formula  symmetry  method  result
MgGaAl2  P4/mmm  r2SCAN  unscreened plasma energy of free electrons 9.78 eV; lowest plasmon 14.37 eV; plasmonic quality −ε1/ε2 at 633 nm 1.5; sunlight absorbed by an opaque piece 14 %; daylight through a 10 nm film 8 %; width of hyperbolic range 0.00 eV
CuIrTe4  C2/m  r²SCAN+rVV10  unscreened plasma energy of free electrons 3.82 eV; least unscreened plasma energy over polarisations 2.47 eV; lowest plasmon 18.73 eV; plasmonic quality −ε1/ε2 at 633 nm 0.22; sunlight absorbed by an opaque piece 41 %; daylight through a 10 nm film 25 %
Mg8RhIn5  I-4  r2SCAN  unscreened plasma energy of free electrons 4.09 eV; lowest plasmon 11.14 eV; plasmonic quality −ε1/ε2 at 633 nm 1.2; sunlight absorbed by an opaque piece 19 %; daylight through a 10 nm film 18 %; width of hyperbolic range 0.00 eV
TcAl4  Cm  r2SCAN  unscreened plasma energy of free electrons 2.10 eV; least unscreened plasma energy over polarisations 1.65 eV; lowest plasmon 18.84 eV; sunlight absorbed by an opaque piece 50 %; daylight through a 10 nm film 19 %; width of hyperbolic range 0.00 eV
YPd3Cu8  P3m1  r2SCAN  unscreened plasma energy of free electrons 3.98 eV; least unscreened plasma energy over polarisations 3.49 eV; lowest plasmon 8.34 eV; plasmonic quality −ε1/ε2 at 633 nm 0.41; sunlight absorbed by an opaque piece 36 %; daylight through a 10 nm film 25 %
Ni9Zn2Ga  P4/mmm  r2SCAN  unscreened plasma energy of free electrons 4.64 eV; least unscreened plasma energy over polarisations 4.38 eV; plasmonic quality −ε1/ε2 at 633 nm 0.54; sunlight absorbed by an opaque piece 31 %; daylight through a 10 nm film 23 %; width of hyperbolic range 0.00 eV
SrRuZnP  P4/nmm  r2SCAN  unscreened plasma energy of free electrons 4.31 eV; least unscreened plasma energy over polarisations 1.55 eV; lowest plasmon 4.71 eV; width of clear window above plasmon 0.00 eV; plasmonic quality −ε1/ε2 at 633 nm 0.23; sunlight absorbed by an opaque piece 45 %
Ag4Zn  Immm  r2SCAN  unscreened plasma energy of free electrons 9.03 eV; least unscreened plasma energy over polarisations 8.70 eV; plasmonic quality −ε1/ε2 at 633 nm 4.6; sunlight absorbed by an opaque piece 12 %; daylight through a 10 nm film 46 %; width of hyperbolic range 0.00 eV
Ru5InSi4  P4/mmm  r2SCAN  unscreened plasma energy of free electrons 5.04 eV; least unscreened plasma energy over polarisations 3.65 eV; lowest plasmon 21.67 eV; sunlight absorbed by an opaque piece 46 %; daylight through a 10 nm film 31 %; width of hyperbolic range 0.00 eV
PdCuAu6  P4/mmm  r2SCAN  unscreened plasma energy of free electrons 7.38 eV; lowest plasmon 23.67 eV; plasmonic quality −ε1/ε2 at 633 nm 0.80; sunlight absorbed by an opaque piece 28 %; daylight through a 10 nm film 38 %; width of hyperbolic range 0.00 eV
pentamagnesium digallide (Mg5Ga2)  Ibam  r2SCAN  unscreened plasma energy of free electrons 5.11 eV; least unscreened plasma energy over polarisations 4.99 eV; lowest plasmon 12.50 eV; plasmonic quality −ε1/ε2 at 633 nm 0.65; sunlight absorbed by an opaque piece 28 %; daylight through a 10 nm film 11 %
CaCoGe2  Cmcm  r2SCAN  unscreened plasma energy of free electrons 4.43 eV; least unscreened plasma energy over polarisations 3.43 eV; lowest plasmon 15.62 eV; plasmonic quality −ε1/ε2 at 633 nm 0.29; sunlight absorbed by an opaque piece 45 %; daylight through a 10 nm film 45 %
iridium (Ir)  P6_3/mmc  r2SCAN  unscreened plasma energy of free electrons 8.86 eV; least unscreened plasma energy over polarisations 8.56 eV; plasmonic quality −ε1/ε2 at 633 nm 0.79; sunlight absorbed by an opaque piece 23 %; daylight through a 10 nm film 10 %; width of hyperbolic range 0.00 eV
SrLa3Se4  Cmmm  r²SCAN+rVV10  unscreened plasma energy of free electrons 4.11 eV; least unscreened plasma energy over polarisations 3.86 eV; lowest plasmon 11.35 eV; sunlight absorbed by an opaque piece 51 %; daylight through a 10 nm film 72 %; width of hyperbolic range 0.00 eV
U2SnN2  I4/mmm  r2SCAN  unscreened plasma energy of free electrons 2.95 eV; least unscreened plasma energy over polarisations 1.09 eV; lowest plasmon 16.03 eV; sunlight absorbed by an opaque piece 54 %; daylight through a 10 nm film 28 %; width of hyperbolic range 0.14 eV
Mg2AuZn  Cmcm  r2SCAN  unscreened plasma energy of free electrons 6.15 eV; least unscreened plasma energy over polarisations 4.80 eV; lowest plasmon 9.51 eV; plasmonic quality −ε1/ε2 at 633 nm 1.0; sunlight absorbed by an opaque piece 23 %; daylight through a 10 nm film 17 %
BaEuPBr  R3m  r²SCAN+rVV10  unscreened plasma energy of free electrons 0.61 eV; least unscreened plasma energy over polarisations 0.54 eV; lowest plasmon 11.65 eV; sunlight absorbed by an opaque piece 80 %; daylight through a 10 nm film 70 %; width of hyperbolic range 0.00 eV
LaCu4Ga8  I4/mmm  r2SCAN  unscreened plasma energy of free electrons 5.38 eV; least unscreened plasma energy over polarisations 5.27 eV; lowest plasmon 14.25 eV; plasmonic quality −ε1/ε2 at 633 nm 0.52; sunlight absorbed by an opaque piece 27 %; daylight through a 10 nm film 13 %
Ti3Se2  I4/mmm  r²SCAN+rVV10  unscreened plasma energy of free electrons 2.95 eV; least unscreened plasma energy over polarisations 0.73 eV; lowest plasmon 8.20 eV; sunlight absorbed by an opaque piece 57 %; daylight through a 10 nm film 36 %; width of hyperbolic range 0.19 eV
Ti4Rh5Zn  P4/mmm  r2SCAN  unscreened plasma energy of free electrons 4.21 eV; least unscreened plasma energy over polarisations 1.49 eV; lowest plasmon 11.54 eV; sunlight absorbed by an opaque piece 46 %; daylight through a 10 nm film 25 %; width of hyperbolic range 0.00 eV
Ca2Au2Al  C2/m  r2SCAN  unscreened plasma energy of free electrons 3.71 eV; least unscreened plasma energy over polarisations 2.80 eV; lowest plasmon 9.33 eV; plasmonic quality −ε1/ε2 at 633 nm 0.83; sunlight absorbed by an opaque piece 32 %; daylight through a 10 nm film 36 %
Ca2Au2Al3  C2/m  r2SCAN  unscreened plasma energy of free electrons 4.70 eV; least unscreened plasma energy over polarisations 3.90 eV; lowest plasmon 12.94 eV; plasmonic quality −ε1/ε2 at 633 nm 0.39; sunlight absorbed by an opaque piece 38 %; daylight through a 10 nm film 26 %
Mg3RhBi  Pmma  r2SCAN  unscreened plasma energy of free electrons 5.01 eV; least unscreened plasma energy over polarisations 4.10 eV; lowest plasmon 12.87 eV; plasmonic quality −ε1/ε2 at 633 nm 0.20; sunlight absorbed by an opaque piece 39 %; daylight through a 10 nm film 27 %
La3MgNi3  Cmcm  r2SCAN  unscreened plasma energy of free electrons 2.79 eV; least unscreened plasma energy over polarisations 2.53 eV; lowest plasmon 11.56 eV; plasmonic quality −ε1/ε2 at 633 nm 0.01; sunlight absorbed by an opaque piece 39 %; daylight through a 10 nm film 20 %